Simulation summary

ωB97X-D3(BJ) gives the gas-phase protolysis TaH2(CH3O)Cp2 + CH3OH → TaH(CH3O)2Cp2 + H2 a Ta-O distance (new bond in the first product) of 1.99 Å, a Ta-O Mayer bond order (new bond in the first product) of 0.96, a Hirshfeld charge on the Ta in the first product of 0.55 e, a H-H distance (new bond in the second product) of 0.76 Å and a H-H Mayer bond order (new bond in the second product) of 1.00.
ωB97X-D3(BJ) predicts that the reactant complex of the gas-phase protolysis Ta(CH3O)5 + HCOOH → Ta(CH3O)4(HCOO) + CH3OH (singlet) has a Ta-O distance (bond that the reaction breaks) of 1.98 Å, a Ta-O Mayer bond order (bond that the reaction breaks) of 0.85, a H-O distance (bond that the reaction breaks) of 1.00 Å, a H-O Mayer bond order (bond that the reaction breaks) of 0.87, a Ta-O distance (bond that the reaction forms) of 3.89 Å and a Ta-O Mayer bond order (bond that the reaction forms) of 0.00.